Simulation summary

formula & symmetry & method & lowest optical phonon at the zone centre (negative if imaginary) [cm⁻¹] \\
\hline
rhombohedral CGe4 & R3m, #160 & r2SCAN & 54.18 \\